First-principles data

Calculations on Ti3Co3Ge2Si (P-6) with MACE-MPA-0 (machine-learned potential) yield a bulk modulus B_0 of 181 GPa.
Calculations on WSiC2 (R3m) with MACE-MPA-0 (machine-learned potential) yield a bulk modulus B_0 of 176 GPa.
Calculations on In2PAs (#115) with SevenNet-l3i5 (machine-learned potential) yield a bulk modulus B_0 of 51 GPa.
Calculations on Ni (Fm-3m) with optB88-vdW yield a bulk modulus B_0 of 199 GPa. Measurements on Ni (Fm-3m) find a bulk modulus of 190 GPa (adiabatic).